Simulation summary

formula  system  theory  remark  solute binding energy relative to a substitutional site in bulk WSi2, negative if bound [eV]
W substituting for Si at the (114)[1-10] symmetric tilt grain boundary in C11b WSi2  substituting for Si 1.9 Å from the boundary plane, one antisite atom per 0.82 nm²  r2SCAN  not checked against measurements  -1.38